First-principles data

BeCu on ZnO(000-1); DFT-r2SCAN; interfacial energy per unit area (γ_int): -2.90 J m⁻²
P4/mbm Hf3Si2(110) on F-43m AlAs(110); r²SCAN+rVV10; minimum interfacial distance: 2.57 angstrom; interfacial dipole shift: -0.31 eV